formula, case, theory, remark, result
intermediate in the gas-phase exchange of ligands between ZrCl4 and AlI3 to give ZrCl3I and AlClI2, "singlet, with both the old and the new bonds", PBE0-D3(BJ)//ωB97X-D3(BJ), not checked against measurements, relative enthalpy at 298 K (vs. separated reactants) -75.3 kJ/mol
"RhCl(PF3)2 + HCl → RhHCl2(PF3)2 (gas phase, oxidative addition)", -, ωB97M-V//ωB97X-D3(BJ), this method missed its lab check on activation energies, enthalpy of the singlet transition state relative to the separated reactants at 298 K -9.9 kJ/mol
Sr-doped tetragonal (P42/nmc) Hf0.5Zr0.5O2 with Sr on 3.12% of cation sites and compensating vacancies on 1.56% of O sites, "clamped to the polar phase's (111) plane at -2% biaxial strain, in its own lowest orientation, one quasi-random Zr16Hf15SrO63 cell", HSE06 on r2SCAN+rVV10 geometries, "not checked against measurements; the tetragonal cell is distorted, and is tetragonal only on average", computed energy band gap (counting any defect levels) 5.46 eV
the gas-phase reaction MoH2Cp2 + Si(OH)(OSiH3)3 → MoHCp2(OH) + SiH(OSiH3)3, second reactant: a molecular model of a lone silanol; surface modeled: silica, ωB97M-V//ωB97X-D3(BJ), not checked against measurements, enthalpy of the singlet transition state relative to the separated reactants at 298 K 179.4 kJ/mol
aqueous cleavage of the Si-Sb bond of SiH2(OH)-SbH2 (a cluster model of antimony-doped silicon) by F⁻, "3 further explicit waters, etchant at 1 mol/L, associative path", DLPNO-CCSD(T)/CBS//B3LYP-D4 plus ωB97M-V/SMD solvation, this method missed its lab check; the change with temperature is unreliable, log10 of the reaction rate per bond in 1/s from the Eyring equation at 80 °C with 1 M etchant 4.2
gas-phase reaction Al(Me-amd)3 + H2O → Al(OH)(Me-amd)2 + HMe-amd, "Me-amd: N,N'-dimethylacetamidinato", r2SCAN-D4//PBE0-D3(BJ), not checked against measurements, enthalpy of reaction at 298 K 5.0 kJ/mol
gaseous (CH3)3CC(O)CHC(OH)C(CH2)(CH3)2, -, ωB97M-V//ωB97X-D3(BJ), not checked against measurements, adiabatic ionisation potential (AIP) for forming the rearranged cation 5.13 eV
CH3C* → CH3* + C* on Si-terminated TiSi2(111) in the C54 structure, -, harmonic transition-state theory on r2SCAN+rVV10//rev-vdW-DF2, the same calculation in rev-vdW-DF2 missed its lab check on barriers, log10 k_fwd (s⁻¹) at 200 °C -0.7; log10 k_fwd (s⁻¹) at 300 °C 1.7; log10 k_fwd (s⁻¹) at 400 °C 3.4